Simulation summary

formula  method  bulk elastic modulus [GPa]  expt.
karelianite (V₂O₃)  r2SCAN meta-GGA  199  bulk modulus 168.3 GPa (α-Al2O3 type (trigonal), single crystal, 273 K, adiabatic, Hill average, ultrasonic pulse)